Simulation summary

Compound, Symmetry, System, Functional, Remark, Result
Fe6CoNi3, P4mm, "Pt substituting for Ni (site 3 of 3), 16.7% Pt", DFT (LDA), -, electronic DOS in a window of about ±0.4 eV centered on the Fermi energy 1.279 states/eV per atom; spin polarisation of the electronic states near the Fermi level -16.67 %; total magnetization of the cell 36.6 Bohr magnetons; largest atomic spin magnetic moment 2.604 Bohr magnetons
Cd1 O4 Si1 Zn1, P2/m, -, DFT-PBEsol, -, incompressibility 195 GPa
Ba3 Cu4 P4, P-3m1, "neutral interstitial P (P_i), supercell size: 33 atoms, reference: pure elements", DFT-PBEsol, -, ΔEf 0.02 eV
P1 S4 Sr1, P-1, -, PET-MAD-S 1.6 (machine-learned potential), -, lowest zone-center optical phonon frequency (negative if imaginary) 46.74 cm⁻¹
Ca4 Mg1, P-42_1c, "(1 1 0) facet, 5.0 Å thick", DFT-PBEsol, doubtful, electronic DOS in a window of about ±0.2 eV centered on the Fermi energy 1.192 states/eV per atom
Al4 As6 Ga1 In1, Pm, "neutral Ga-on-Al antisite defect (Ga_Al) (site 2 of 4), 24-atom simulation cell", DFT-r2SCAN, -, mean outward relaxation of the nearest neighbours around the defect 0.004 Å; largest host-atom relaxation distance 0.005 Å
Ag1 Au1 Sn2, P2_1/m, -, DFT-HSE06, -, calculated band gap 0.00 eV
Ba1 Be2 N2, I4/mcm, -, TASK, -, calculated band gap 2.29 eV